{"compound": "Li3PTe4", "space_group": "Pmn2_1", "method": "r²SCAN", "remark": "doubtful", "low-frequency dielectric constant": 8.1}
{"compound": "Al2AsSb", "space_group": "I-42d", "method": "GGA-PBEsol", "remark": "doubtful", "low-frequency dielectric constant": 12.7}
{"compound": "OsCs2O4", "space_group": "I-42m", "method": "GGA-PBEsol", "low-frequency dielectric constant": 5.3}
{"compound": "InAgGeO4", "space_group": "I-4", "method": "GGA-PBEsol", "remark": "doubtful", "low-frequency dielectric constant": 9.6}
{"compound": "GaSiGe2C3N", "space_group": "Pm", "method": "GGA-PBEsol", "low-frequency dielectric constant": 11.1}
{"compound": "Zn4SeTeS2", "space_group": "Cm", "method": "GGA-PBEsol", "remark": "doubtful", "low-frequency dielectric constant": 10.1}
{"compound": "SnGe3Se8", "space_group": "C2", "method": "GGA-PBEsol", "remark": "doubtful", "low-frequency dielectric constant": 12.2}
{"compound": "PbScIO6", "space_group": "P312", "method": "GGA-PBEsol", "low-frequency dielectric constant": 18.3}
{"compound": "LuRbO2", "space_group": "P6_3/mmc", "method": "GGA-PBEsol", "low-frequency dielectric constant": 14.5}
{"compound": "InAl3Pt4Ta4", "space_group": "P-43m", "method": "GGA-PBEsol", "remark": "doubtful", "low-frequency dielectric constant": 28.6}
{"compound": "KTlCl2", "space_group": "Fm-3m", "method": "GGA-PBEsol", "low-frequency dielectric constant": 22.1}
{"compound": "Cu2Na2RbCsP2", "space_group": "Pm", "method": "GGA-PBEsol", "remark": "doubtful", "low-frequency dielectric constant": 12.9}